DFT results

Calculations on the Ru_{Hf} defect in monoclinic HfO2 (N↑ − N↓ equivalent to 3 μB at q = +1 and 2 μB at q = 0) with HISS (remark: such values missed their lab check) yield a FWHM at 0 K of the luminescence from electron capture by a centre of charge +1 of 0.54 eV.